Crystal, Symmetry, Case, Theory, Remark, a_iso(²⁷Al) [MHz], Axial hyperfine coupling constant b of ²⁷Al with A∥ = a + 2b [MHz]
wurtzite aluminum nitride, P6_3mc, "N_i center, charge +2, spin 1/2, about C1 symmetry, nucleus: Al with 4 N at 1.82 to 1.99 Å, 2.54 Å from the atom with the most spin", PBEsol on HSE06 geometries, the isotropic part lacks core polarization, 37.7, 6.00